Calculated properties

Compound, Space group, Case, Theory, Remark, Result
HfTiO4, C2/m, -3% uniaxial strain along [010], PBEsol, -, elastic strain energy 7.482 meV/atom; σ_uniaxial (tensile > 0) -5.418 GPa
Mo2Te3S, -, "sheet, +4.8% biaxial strain in its plane", LDA, -, elastic strain energy 54.89 meV/atom; avg. in-plane σ2D (tension > 0) 5.087 N/m
cubic tricesium hexafluoroaluminate, No. 225, +1% uniaxial strain along [110], PBEsol, -, elastic strain energy 0.125 meV/atom; σ_uniaxial (tensile > 0) 0.129 GPa
Rb3K3Au2O2, No. 115, -1.2% uniaxial strain along [110], PBE, -, elastic strain energy 0.403 meV/atom; σ_uniaxial (tensile > 0) -0.286 GPa
CdZnO2, No. 26, "+3% uniaxial strain along [001], other dimensions held", LDA, -, elastic strain energy 6.736 meV/atom; σ_uniaxial (tensile > 0) 5.355 GPa
Si2GeO6, C2, "+2.25% biaxial strain in the (001) plane, other dimensions held", SevenNet-0 (machine-learned potential), -, elastic strain energy 3.164 meV/atom; avg. in-plane stress (+ = tension) 1.597 GPa
AlBN2, Cm, -1.6% biaxial strain in the (100) plane, LDA, -, elastic strain energy 7.724 meV/atom; avg. in-plane stress (+ = tension) -8.775 GPa
Pb2AlNbO6, P4/mmm, "+2% biaxial strain in the (100) plane, other dimensions held", PET-OMAD-S (machine-learned potential), -, elastic strain energy 11.65 meV/atom; avg. in-plane stress (+ = tension) 7.273 GPa
BiGe2SbS5, -, "sheet, +0.75% biaxial strain in its plane", PBEsol, -, elastic strain energy 0.839 meV/atom; avg. in-plane σ2D (tension > 0) 1.308 N/m
GaAlP2, No. 156, +3% uniaxial strain along [0001], GFN1-xTB (tight binding), -, elastic strain energy 7.820 meV/atom; σ_uniaxial (tensile > 0) 3.753 GPa
TaCoW2, No. 216, +3% biaxial strain in the (001) plane, SevenNet-0 (machine-learned potential), not the ground state, elastic strain energy 11.91 meV/atom; avg. in-plane stress (+ = tension) 4.054 GPa
CuPbF6, No. 2, +2.25% shear strain between [001] and [100], MACE-MPA-0+D3(BJ) (machine-learned potential), -, elastic strain energy 0.991 meV/atom; stress in shear 0.977 GPa
Rb2PbO3, No. 36, -3% biaxial strain in the (001) plane, PBE, -, elastic strain energy 10.36 meV/atom; avg. in-plane stress (+ = tension) -2.640 GPa
SnSiO4, No. 9, +1.2% uniaxial strain along [010], PBEsol, -, elastic strain energy 0.029 meV/atom; σ_uniaxial (tensile > 0) 0.443 GPa
In3GaTe2Se2, No. 8, "-1.5% uniaxial strain along [100], other dimensions held", PBE+D3(BJ), -, elastic strain energy 0.947 meV/atom; σ_uniaxial (tensile > 0) -0.472 GPa
NaSr2SiI, No. 99, +2.25% shear strain between [100] and [001], PET-MAD-S 1.6 (machine-learned potential), -, elastic strain energy 0.203 meV/atom; stress in shear 0.080 GPa